{"formula": "Na2BaCaBi3", "sg": "P213, cubic", "xc": "DFT-PBEsol", "volume [Å³/atom]": 34.3}
{"formula": "WMoO6", "sg": "P21/c", "xc": "DFT-r2SCAN", "density [g/cm³]": 5.85, "energy above competing phases [meV/atom]": 3, "cohesive energy [eV/atom]": 6.02}
{"formula": "HgSn8", "sg": "Pmm2, orthorhombic", "xc": "r2SCAN+rVV10", "density [g/cm³]": 6.35, "energy above competing phases [meV/atom]": 62, "cohesive energy [eV/atom]": 3.10}
{"formula": "AgCuZn2Au2Si2Te8", "sg": "P1", "xc": "AMSET without the carriers' screening of phonons (r2SCAN's bands fitted to HSE06's, with spin-orbit coupling)", "share of polar phonons in the pure crystal's scattering of holes at 600 K [%]": 95, "ratio of the best axis's peak power factor with holes at 600 K by AMSET to the worst axis's at that doping": 1.2, "peak power factor with holes at 600 K by AMSET along the best axis [μW/(cm K²)]": 15.4, "conductivity with 10¹⁹ holes per cm³ at 600 K by AMSET [S/cm]": 56, "mobility with 10¹⁹ holes per cm³ at 600 K by AMSET [cm²/(V s)]": 35}